Calculated properties

| formula | space group | functional | remark | result |
|---|---|---|---|---|
| Ir4CuB3 | Pmmm, no. 47 | r2SCAN meta-GGA | - | states at the Fermi level per eV per atom of its element (Ir 5d) 0.45; states at the Fermi level per eV per atom of its element (Cu 3d) 0.19; states at the Fermi level per eV per atom of its element (B 2p) 0.090 |
| YCu6Si2 | P4/mmm, no. 123 | r2SCAN meta-GGA | - | states at the Fermi level 0.33 per eV per atom |
| Ti4Ru5Ge | P4/mmm, no. 123 | r2SCAN meta-GGA | - | reflectance (450 nm) 61 %; reflectance (550 nm) 57 %; reflectance (633 nm) 58 %; reflectance (650 nm) 57 % |
| CrO2F2 | P21/c, no. 14 | r2SCAN+rVV10 | - | electron mass (at 33° from the normal to the ab plane) 6.2 m_e; electron mass (at 33° from a) 7.2 m_e; electron mass (along b) 12 m_e |
| SmNi4Sn2 | I4/mcm | r2SCAN meta-GGA | - | permittivity at 633 nm (ε1) -1.3; permittivity at 633 nm (ε2) 15 |
| FeAl2SnO6 | P1 | r2SCAN+U | - | field gradient Vzz (Fe) 18.5 ×10²¹ V/m²; field gradient's asymmetry (Fe) 0.12; field gradient Vzz (Sn) 6.15 ×10²¹ V/m²; field gradient's asymmetry (Sn) 0.17 |
| Sc4CuZnGa2 | R-3m, no. 166 | r2SCAN meta-GGA | - | formation energy -0.5 eV/atom |
| TaMnGaC | P-3m1, no. 164 | r2SCAN meta-GGA | metallic, and in good metals electrons carry most of the heat | bulk over shear modulus 1.59; longitudinal sound speed 5.65 km/s; transverse sound speed 3.30 km/s; mean sound speed 3.66 km/s; Debye temperature 466 K; minimum lattice thermal conductivity 1.2 W/(m K) |